Calculated properties

At the PET-OMAD-S (machine-learned potential) level, pyrite-type AuSb₂ (at 4 GPa) shows a longitudinal wave velocity of the polycrystalline aggregate of 3.644 km s⁻¹, a v_t (polycrystal) of 1.591 km s⁻¹ and a Debye temperature from elastic constants of 186.2 K. When AuSb2 (Pa-3) at ambient pressure is measured, the Debye temperature is 152 K (from 197Au recoil-free fraction, Mössbauer recoil-free fraction). According to PET-OMAD-S (machine-learned potential), Heusler YCu2In (Fm-3m) has a longitudinal wave velocity of the polycrystalline aggregate of 4.211 km s⁻¹, a v_t (polycrystal) of 2.162 km s⁻¹ and a Debye temperature from elastic constants of 277.9 K. At the PET-OMAD-S (machine-learned potential) level, CsCaH₃ (Pm-3m) shows a longitudinal wave velocity of the polycrystalline aggregate of 4.126 km s⁻¹, a v_t (polycrystal) of 2.659 km s⁻¹ and a Debye temperature from elastic constants of 327.5 K. According to GGA-PBEsol, antifluorite Li₂Te (Fm-3m) has a longitudinal wave velocity of the polycrystalline aggregate of 3.864 km s⁻¹, a v_t (polycrystal) of 2.317 km s⁻¹ and a Debye temperature from elastic constants of 271.0 K. At the PET-OMAD-S (machine-learned potential) level, rock-salt ZrC (Fm-3m) (at 12 GPa) shows a longitudinal wave velocity of the polycrystalline aggregate of 8.165 km s⁻¹, a v_t (polycrystal) of 4.770 km s⁻¹ and a Debye temperature from elastic constants of 686.6 K. As measured, ZrC (Fm-3m) at ambient pressure has a longitudinal speed of sound of 8.24 km/s (298 K) and a Debye temperature of 649 K (calorimetric, per gram-atom basis, average or preferred value, low-temperature heat capacity). According to GGA-PBEsol, B2 Mo₀.₅W₀.₅ has a longitudinal wave velocity of the polycrystalline aggregate of 5.761 km s⁻¹, a v_t (polycrystal) of 3.103 km s⁻¹ and a Debye temperature from elastic constants of 413.3 K. According to GGA-PBEsol, ZnSiN₂ (R-3m) (+3% uniaxial strain along [1-100]) has a longitudinal wave velocity of the polycrystalline aggregate of 8.177 km s⁻¹, a v_t (polycrystal) of 4.497 km s⁻¹ and a Debye temperature from elastic constants of 726.0 K. At the GGA-PBEsol level, In₂AlN₃ (P-3m1) (-2.4% uniaxial strain along [0001]) shows a longitudinal wave velocity of the polycrystalline aggregate of 7.088 km s⁻¹, a v_t (polycrystal) of 4.034 km s⁻¹ and a Debye temperature from elastic constants of 600.3 K.